{"formula": "C7H3F2As", "sg": "P2_1/m", "xc": "GW (G0W0 from r2SCAN)", "calculated band gap [eV]": 4.17}
{"formula": "Ca2Sn4BiSb3", "sg": "Pm", "xc": "MGGAC", "density of states within about 0.2 eV of the Fermi level [states/eV per atom]": 0.328}
{"formula": "TiCo4Pt", "sg": "F-43m", "xc": "LDA", "longitudinal speed of sound in a polycrystal [km/s]": 5.605, "transverse speed of sound in a polycrystal [km/s]": 2.910, "elastic Debye temperature [K]": 429.9}
{"formula": "Ba6Tc2N6O", "sg": "R-3", "xc": "r²SCAN", "volume [Å³ per atom]": 22.1}